Computed values

low-density amorphous InGaZnO$_{4}$ (5.53 g/cm³), Zn atom (bonded to 4 O at 1.92 to 1.99 Å) (the higher in coupling of 2 such), defect-free, quenched sample 6; HSE06 on r2SCAN geometries (remark: such values missed their lab check; a learned potential made the glass); ⁶⁷Zn NMR quadrupolar coupling parameter C_Q -8.2 MHz